DFT results

[DFT-r2SCAN] CoNb3S6 in P6322, (10-10) surface, ending in CoNb2S4 over CoNb2S4: E_vac − E_F = 4.50 eV
[DFT-r2SCAN] orthorhombic Ag2F2O6Se2Zr in Cmce, No. 64, (131) slab, F termination above SeO2: change in distance of the outermost F atoms from the slab midplane on relaxation = 0.52 angstrom
[DFT-r2SCAN] rhombohedral BaGdO2 in R-3m, No. 166, (01-12) slab, half a plane of BaGd termination above O: magnetic moment within the atomic spheres of the uppermost Gd atoms = 6.84 μB
[DFT-HSE06] trigonal Mg2N2Sr in P-3m1, No. 164, (10-11) slab, Mg termination above N, from the bulk band edges: electron affinity = 0.33 eV